First-principles data

| formula | case | method | remark | result |
|---|---|---|---|---|
| bare RuAl(110) | ordered monolayer of the alkyne C8H6 (R-C≡CH → RCC* + ½ H2, R = phenyl), 3.99 molecules per nm², 2 per cell | rev-vdW-DF2 | r2SCAN+rVV10's magnetism here may be an artefact | average number of bonds to the surface 4 per molecule; mean bond length between adsorbate C and surface Ru 2.06 Å; mean bond length between adsorbate C and surface Al 2.23 Å |
| α-cristobalite SiO2(101) with 4.9 single silanols per nm² | reaction Mg-O-H* + SiMe3(NMe2) → Mg-O-SiMe3* + HNMe2 (next cycle's ligand exchange; following O-H* + MgCp2 → O-Mg(C5H5)* + CpH and then O-Mg(C5H5)* + H2O → O-Mg(OH)* + CpH; the grafted Mg is bonded to two O and one OH of the surface), 1.63 nm² cell | rev-vdW-DF2//r²SCAN+rVV10 | not checked against measurements; other bonds change too; the reference surface relaxed to a lower form; the starting fragment isn't quite the equation's | overall reaction energy ΔE (isolated reactants → isolated products) -0.64 eV; E(adsorbed products before desorption) − E(separated reactants) -1.60 eV; energy of desorption of the volatile reaction product 0.95 eV |
| a-La2Si2O7 | reaction La-O + NH3 → La-NH2 + H-O of one molecule with one La-O bond, for cleavage of one typical La–O bond of length 2.64 Å, La center bound to 8 O, departing O bound to 1 Si and 3 La, angles at O of 94°, 98° and 113° to the bond | r²SCAN+rVV10 | this method missed its lab check on reaction energies; a learned potential made the glass; other bonds change too; the search is unsure in glasses with a metal; the attacked bond doesn't fully break | G(products) − G(reactants) at 25 °C with each gas at 1 bar 1.57 eV; G(products) − G(reactants) at 400 °C with each gas at 1 bar 2.21 eV; G(products) − G(reactants) at 900 °C with each gas at 1 bar 3.02 eV |
| N2O on iridium(111) with a Me-amd precoverage of 2.5 per nm² | 1.61 nm² cell, Me-amd: N,N'-dimethylacetamidinate | rev-vdW-DF2 | this method missed its lab check on clean surfaces; the clean surface's cell may differ in width | adsorption energy penalty vs. the clean surface (positive = weaker binding) -0.50 eV |